First-principles data

Q: What does ωB97M-V//ωB97X-D3(BJ) give for the reaction of NbF₃I₂ with HI to form NbF₂I₃ and HF in the gas phase?
A: The Eckart transmission coefficient for the highest-energy transition state at 100 °C is 1.6, the Eckart transmission coefficient for the highest-energy transition state at 200 °C is 1.3, the Eckart transmission coefficient for the highest-energy transition state at 300 °C is 1.2 and the Eckart transmission coefficient for the highest-energy transition state at 400 °C is 1.2.